Calculated properties

Formula	Symmetry	Case	Functional	Remark	Result
bare Al(111)	-	Ru atom (in C5H5Ru; bonded to 5 C, and to 4 Al of the surface) of the adsorbed product of the step RuCp2 → Ru(C5H5)* + C5H5*, coverage 0.91 per nm²	RPBE ΔSCF on r2SCAN+rVV10 geometries	not checked against measurements; the product may have lower forms; less sure for a transition metal in a compound	core-level Ru 3d5/2 binding-energy shift (relative to Ru bonded to 10 C in gaseous RuCp2, after adding the adsorbate-free surface's work function) -2.30 eV
reaction cyclo[CH2CH2CH2CH2CH]* → cyclo[CH2CH2CH2CHCH]* + H* on Al/Cu-terminated θ-CuAl2(101)	-	-	rev-vdW-DF2	this method missed its lab check	activation barrier from the adsorbed reactant 1.07 eV
bare rutile GeO2(110)	-	ordered monolayer of the sulfonic acid C12H26O3S (R-SO3H → RSO3* + H*, R = dodecyl, H* on a surface anion), 3.74 molecules per nm², 2 per cell	optB88-vdW on rev-vdW-DF2 geometries	not checked against measurements; sensitive to the slab's thickness	reaction energy per molecule (from the uncoated surface and the gas, negative if favourable) -3.44 eV
hydroxylated α-cristobalite SiO2(101) (single silanols, 4.9 OH/nm²)	-	band of the O-H stretch of hydrogen-bonded OH bonded to Si (the 2nd highest in wavenumber of 3 such; one mode per cell) at the reacting site after the step O-SiMe3* + Sn(NMe2)4 → O-Sn(NMe2)3* + SiMe3(NMe2) (earlier: SiMe3(NMe2) binds at O-H and loses NMe2 as HNMe2), A_cell = 1.6 nm²	r2SCAN+rVV10	such values missed their lab check in r2SCAN+rVV10; the product may have lower forms	harmonic wavenumber 3216 cm-1; harmonic wavenumber with D in place of H 2352 cm-1
2H-tungsten diselenide	-	pair made of a nitrogen atom occupying a selenium lattice site and a chlorine atom occupying a selenium lattice site, 2H polytype, at the measured lattice, charge 0, C3v symmetry, local vibrational mode: the highest of 3, 2-fold degenerate	PBEsol	-	harmonic wavenumber 610 cm-1
initially bare Rh(100), after adsorbing 7.0 Br per nm²	-	1.15 nm² cell	RPBE//r2SCAN+rVV10	its electronic state is in doubt; r2SCAN+rVV10 missed its lab check on level shifts; r2SCAN+rVV10's magnetism here may be an artefact	work function 4.18 eV; change in work function from the unmodified surface -0.74 eV
two-step molybdenum thermal ALD on a Mo(321) substrate with a MoO2(acac)2–Si2H6 pulse sequence	-	doses: 10 Pa for 2 s then 100 Pa for 10 s, with 5 s purges, acac: acetylacetonate	a mean-field microkinetic model on optB88-vdW//rev-vdW-DF2 (worse than guessing on published processes)	this model missed its lab check; every site acts as a step edge in the model; the precursor already loosens a ligand as it lands; the model has no sink for the precursor's carbon, so any that stays limits growth; saturation is unsure, as dense layers rebuild the surface; no growth of Mo, with solid SiC favoured; that may be false, as this functional puts deposition too far uphill	net Mo growth per cycle (300 °C) 0.00 atoms/nm²
wurtzite GaN	P63mc	Li on Ga's site next to Zn on Ga's site, charge -1, spin 1, about Cs symmetry, nucleus: Li with 4 N at 1.94 to 2.28 Å, part of the defect, 2.28 Å from the atom with the most spin	HSE06	-	principal ⁷Li hyperfine value (smallest in size) -0.98 MHz; principal ⁷Li hyperfine value (middle in size) 1.72 MHz; principal ⁷Li hyperfine value (largest in size) -4.72 MHz
Si(OH)3-CF3 in an aqueous medium	-	unreacted, with the bond to be attacked shown as a dash	B3LYP-D4/C-PCM	-	Si-C distance (bond to the leaving group) 1.929 Å
phosphorus atom adsorbed on the Si termination of Mo3Si(110)	-	lowest-energy site at a coverage of 1.5 P/nm²	rev-vdW-DF2	this method missed its lab check on pure metals	adsorption energy (P taken from gaseous PH3 minus 3/2 H2, negative if exothermic) -1.34 eV
Si adatom on Ni/Si-terminated δ-Ni2Si(101)	-	bulk-truncated surface, most stable termination	r2SCAN	not checked against measurements	Vineyard attempt frequency (along [010]) 7.2 THz; magnitude of the saddle's imaginary frequency (along [010]) 3.3 THz
ScAl	Pm-3m	free-standing 1.01 nm diameter [110] nanowire, 20 atoms per repeat, as Al10Sc10	RPBE on rescaled r2SCAN geometries	-	largest atomic magnetic moment 0.50 μB; lowest atomic magnetic moment (negative if opposed to the largest) -0.01 μB; net sum of the atomic magnetic moments (per 20-atom cell) 2.06 μB
4H-SiC	P63mc	C on Si's site next to Cl on C's site, 4H polytype, charge 0, Cs symmetry, atom: the defect's C, with 3 C as neighbours	r2SCAN	-	single-atom (Einstein) wavenumber (stiffest axis, with all other atoms held) 736 cm-1; single-atom (Einstein) wavenumber (middle axis, with all other atoms held) 728 cm-1; single-atom (Einstein) wavenumber (softest axis, with all other atoms held) 514 cm-1
monoclinic zirconium oxide	-	zirconium self-interstitial, total spin moment of 0 μB in the 0 charge state and 1 μB in the -1 charge state, with a metastable structure in the 0 charge state	DD-r2SCAN	a lower electronic state was found; one vibration describes it poorly; the host also self-traps holes; such values missed their lab check	emission width at 0 K (hole capture at charge -1) 0.38 eV
Pt(111) surface, no adsorbates or surface termination groups	-	reaction AlMe2* → AlMe* + Me* (further dissociation; following AlMe3 → AlMe2* + Me*; the grafted Al is bonded to three Pt of the surface), lateral cell area of 1.07 nm²	transition-state theory on rev-vdW-DF2//r2SCAN+rVV10	not checked against measurements; a ligand had already left the adsorbed group, unlike in the equation; its electronic state is in doubt; the starting fragment isn't quite the equation's; the starting surface has a lower form	log10 of the rate constant of crossing the barrier in s⁻¹ (from the start of the path, 100 °C) -7.3; log10 of the rate constant of crossing the barrier in s⁻¹ (from the start of the path, 200 °C) -3.3; log10 of the rate constant of crossing the barrier in s⁻¹ (from the start of the path, 300 °C) -0.7; log10 of the rate constant of crossing the barrier in s⁻¹ (from the start of the path, 400 °C) 1.2
hydroxylated α-Al2O3(0001) slab bearing 15.3 bridging OH per square nanometer of surface	-	band of the bend of OH bonded to two Al (the highest in wavenumber of 3 such; one mode per cell) at the reacting site before the step O-H* + SiPh(OMe)3 → O-SiPh(OMe)2* + MeOH, A_cell = 1.4 nm²	PBEsol	not checked against measurements	infrared intensity (per cell, field normal to the surface) 2.3 km/mol
an O vacancy near the interface of orthorhombic HfO2(100) on amorphous SiO2	-	0.4 Å into the orthorhombic HfO2 from interface 2, at a site bonded to 2 Hf, Fermi level at the VBM of orthorhombic HfO2, against O2 molecules	r2SCAN	one site in one model; not checked against measurements	formation energy (charge +2) -0.96 eV; formation energy (charge +1) 2.89 eV; formation energy (charge 0) 6.72 eV; formation energy (charge -1) 11.27 eV; formation energy (charge -2) 15.63 eV
Si4O5N2/Si(001) interface	-	Si atom (bonded to 1 O at 1.62 Å, 2 N at 1.70 to 1.78 Å and 1 Cl at 2.07 Å; bonded to the added Cl; 4.1 Å into the amorphous Si4O5N2 from the interface) at a Si dangling bond (backed by two N and one O) with added Cl (charge 0; 4.2 Å into the amorphous Si4O5N2 from the interface) in a stack	PBEsol ΔSCF on HSE06 geometries	atoms' shifts narrowly missed their lab check; one small model of the interface; the frozen core made Si's shifts 12% too large in test molecules	core-level Si 2p binding-energy shift (relative to the same atom without the defect) 0.81 eV; initial-state part of the Si 2p shift (relative to the same atom without the defect) 0.89 eV; final-state (screening) part of the Si 2p shift (relative to the same atom without the defect) -0.08 eV
gas-phase adduct of PtF6 with HBr preceding protonolysis to PtBrF5 and HF	-	on the triplet surface	r2SCAN-D4//ωB97X-D3(BJ)	not checked against measurements; strong spin-orbit coupling is left out	enthalpy at 298 K relative to the separated reactants -12.4 kJ/mol
SiH3Br adsorbed on tetragonal MoSi2(110) with mixed Mo/Si termination	-	-	detailed balance with unit sticking on RPBE//rev-vdW-DF2	the same calculation in rev-vdW-DF2 missed its lab check on binding energies	log10 of the desorption rate constant in s⁻¹ (200 °C) 7.6; log10 of the desorption rate constant in s⁻¹ (300 °C) 9.1; log10 of the desorption rate constant in s⁻¹ (400 °C) 10.1
reaction Ni(EtCp)2* → Ni(EtCp)* + (EtCp)* on Ni/Si-terminated NiSi(111) precovered with 2.6 H per nm²	-	lateral cell area: 1.54 nm²	rev-vdW-DF2	this method missed its lab check on clean surfaces' barriers; any barrier to entering the layer is left out; DFT didn't follow the whole path	energy of the transition state relative to the gas-phase reactant -0.39 eV
an extra Ru atom in amorphous MgAl2O4	-	charge -1, Fermi level at mid-gap, mean over cells' lowest sites	HSE06 on r2SCAN geometries	not checked against measurements; a learned potential made the glass	solution energy (against a free Ru atom) 0.52 eV
amorphous Si2N2O with 1.7 NH2, 3.4 OH and 3.4 NH per nm²	-	etch step (*NH)2(*O)Si(OH) + H2O(g) → (*NH)(*O)Si(OH)2 + *NH2 (H2O breaking the Si-N back bond, with a neighbouring group of the surface as the proton's relay), at the Si that starts bonded to O at 1.62, O at 1.66, N at 1.70 and N at 1.73 Å, whose 1.73 Å bond breaks, 1.18 nm² cell	r2SCAN+rVV10	its edge-sharing tetrahedra may be unusually reactive; one patch of a glass that a learned potential made; one site of one small amorphous model; the surface is metastable, as it has a lower form	change in the cell's outward dipole (with the products adsorbed, from the surface before the step) -0.07 e Å
2H-MoS2 (P63/mmc) substitutionally doped with silicon to 7.7×10²⁰ cm⁻³ (2.08% of the sulfur sites)	-	periodically doped bulk layered solid, neutral dopants, cell held at the pristine r2SCAN+rVV10 size and shape, no spin-orbit interaction	r2SCAN on r2SCAN+rVV10 geometries	not checked against measurements; one dopant per cell can't show mixed charge states	number of free carriers per dopant in the host's bands 0.00
ZnTe (F-43m) with a substitutional bromine concentration of 1.1×10²¹ cm⁻³ (6.25% of the tellurium sublattice)	-	periodically arranged neutral impurities, cell dimensions from r2SCAN+rVV10 for the undoped crystal, no spin-orbit interaction	r2SCAN	the same calculation in HSE06 missed its lab check; the band is ill-defined at some k-points; the Fermi level is uncertain; the sampled k-points may miss some valleys	Fermi level above the valence band edge 2.430 eV; rise of the absorption edge 0.654 eV
coherent rutile TiO2/ZrO2 multilayer with periodic (101) stacking	-	repeated bilayer of 2 and 2 cation planes, free of stress, P21/c structure, ideal rutile basis, constant-strain monodomain values at 0 K	r2SCAN+rVV10 with PBEsol's Born charges and ε∞	this method missed its lab check; undoped rutile TiO2 comes out much too soft	mean static permittivity 70.8; static permittivity normal to the layers 60.2; static permittivity along a 49.6; static permittivity along b 99.4; static permittivity along c 63.3
aminated monoclinic HfO2(001), with 3.8 bridging NH2 and 3.8 bridging OH per nm²	-	band of the O-H stretch of hydrogen-bonded OH bonded to two Hf (one mode per cell) at the reacting site before the step N-H* + SiMe3(NMe2) → N-SiMe3* + HNMe2, 1.1 nm² cell	r2SCAN+rVV10	such values missed their lab check in r2SCAN+rVV10	harmonic wavenumber 3078 cm-1; harmonic wavenumber with D in place of H 2246 cm-1
WOCl4(ads) → WOCl3(ads) + Cl(ads) on WSi2(112) (tetragonal, Si termination, I precoverage 5.6 nm⁻²)	-	lateral cell area: 1.24 nm²	RPBE//rev-vdW-DF2	the surface itself rearranges; the layer rearranges into a higher form than its reference, and a lower one may exist; the layer has a lower arrangement that the search missed; the barrier may be too high, as the path starts above the reactants' lowest state; the saddle has no imaginary mode on a rigid slab; may include a further rebuilding of the surface; the reactant is unbound in this method, so this means little	activation barrier from the adsorbed reactant 0.96 eV
aqueous cleavage of the Ge-Ge bond of GeH3-GeH3 (a cluster model of germanium) by water (helped by NH3)	-	3 more waters included explicitly, 1 mol dm⁻³ etchant, proceeds directly with no adduct	ωB97M-V/C-PCM//B3LYP-D4	this method missed its lab check; ωB97M-V's barriers for Ge and SiGe are far above those from measured etch rates	Gibbs energy barrier at 25 °C (largest rise from the reactants or any minimum reached first) 138.9 kJ/mol; log10 of the Eyring rate per bond in s⁻¹ (25 °C, 1 mol/L of etchant) -11.5
half-SH, half-H terminated Ge(100)-(2×1) surface (one of each per dimer, every SH on the same side of the row)	-	etch step (*Ge)2(*GeH)Ge(SH) + H2O(g) + H2O(g) → (*Ge)2(*GeH)Ge(OH) + H2O(g) + H2S(g) (H2O replacing SH, with a second H2O as the proton's relay), Ge site with initial Ge–S 2.26 Å and Ge–Ge 2.45/2.46/2.50 Å, 1.28 nm² cell	transition-state theory on ωB97M-V//r2SCAN+rVV10 with a CCSD(T) cluster correction	r2SCAN+rVV10 missed its lab check on barriers	log10 of the rate constant of crossing the barrier in s⁻¹ (from the adsorbed state, 25 °C) -13.5; log10 of the rate constant of crossing the barrier in s⁻¹ (from the adsorbed state, 250 °C) -2.8; log10 of the rate constant of crossing the barrier in s⁻¹ (from the adsorbed state, 600 °C) 2.8
C dangling bond (backed by three Si, a C adatom over a second-layer C) near the interface of SiO2 on the polar faces of 4H-SiC (model 2)	-	0.5 Å into the amorphous SiO2 from interface 1, the Si face, (0001), of 4H-SiC against SiO2, total charge 0, reaction: C• + H2 → C-H + H	HISS + transition-state theory with a kT/h prefactor	one path at one site in one model; the released atom ends up bonded, not free; the same calculation in HSE06 missed its lab check	log10 of the zero-point-corrected forward rate per second (at 125 °C) 10.2; log10 of the zero-point-corrected forward rate per second (at 400 °C) 11.5; log10 of the zero-point-corrected reverse rate per second (at 125 °C) -26.1; log10 of the zero-point-corrected reverse rate per second (at 400 °C) -9.9
adsorbate-free Ir (111) facet	-	Cl atom (bonded to 3 Ir of the surface) of the adsorbed product of the step MoCl5 → MoCl4* + Cl*, adsorbate coverage of 0.98 per nm²	RPBE ΔSCF on r2SCAN+rVV10 geometries	not checked against measurements; the product may have lower forms	core-level Cl 2p3/2 binding-energy shift (relative to Cl bonded to H in gaseous HCl, after adding the adsorbate-free surface's work function) -3.29 eV